First-principles data

1. Ba2FeTaO6 (space group Fm-3m): r²SCAN+U net magnetization 0.00 Bohr magnetons per atom
2. Cu₃Co₃O₈ (space group Imm2): r²SCAN net magnetization 0.00 Bohr magnetons per atom
3. ThPd₂In (space group P6₃/mmc): r²SCAN net magnetization 0.00 Bohr magnetons per atom
4. KH₂PO₂ (space group C2/c): GGA-PBE net magnetization 0.00 Bohr magnetons per atom
5. Bi4Be3O3 (space group P321): r²SCAN+rVV10 net magnetization 0.00 Bohr magnetons per atom
6. Hf2TiNbGe2 (space group P42/mmc): r²SCAN net magnetization 0.00 Bohr magnetons per atom
7. CoUTiO₆ (space group P312): r²SCAN+U net magnetization 0.00 Bohr magnetons per atom
8. CaFeAlTe₄ (space group P3m1): GGA-PBE net magnetization 0.00 Bohr magnetons per atom
9. ZnF2 (space group I-42d): r²SCAN+U net magnetization 0.00 Bohr magnetons per atom
10. alpha-Cs2MoO4 (space group Pnma): HSE net magnetization 0.00 Bohr magnetons per atom
11. Os₂HfSi (space group Fm3̄m): r²SCAN net magnetization 0.00 Bohr magnetons per atom
12. VMoCl₄F₂ (space group C2/m): r²SCAN+U net magnetization 0.00 Bohr magnetons per atom
13. Li₇Ti₁₀Ni₁₀Al₁₁ (space group P4̄m2): r²SCAN net magnetization 0.00 Bohr magnetons per atom
14. FeVCl₂F₄ (space group P4₂nm): r²SCAN+U net magnetization 0.38 Bohr magnetons per atom
15. Li₅CuBeO₃(O₂)₄ (space group Cm): GGA-PBE net magnetization 0.01 Bohr magnetons per atom
16. RbTcF₅ (space group C2/c): r²SCAN+rVV10 net magnetization 0.00 Bohr magnetons per atom
17. FeBe₃ (space group P4/mmm): r²SCAN net magnetization 0.08 Bohr magnetons per atom
18. BaCu2S2 (space group P-3m1): r²SCAN net magnetization 0.00 Bohr magnetons per atom
19. Gd₂MgSiO₆ (space group P2₁/c): GGA-PBE net magnetization 0.00 Bohr magnetons per atom
20. Mn₃O₅ (space group Cmcm): r²SCAN+U net magnetization 1.38 Bohr magnetons per atom
21. BaSr₃MgSe₅ (space group R3m): r²SCAN net magnetization 0.00 Bohr magnetons per atom
22. Ce2Ni7Al3 (space group Cmmm): r²SCAN net magnetization 0.00 Bohr magnetons per atom
23. HoAu₆ (space group R3̄): vdW-DF3-opt2 (remark: 4f moments left out) net magnetization 0.00 Bohr magnetons per atom
24. Tl2CN2 (space group C2/m): rev-vdW-DF2 net magnetization 0.00 Bohr magnetons per atom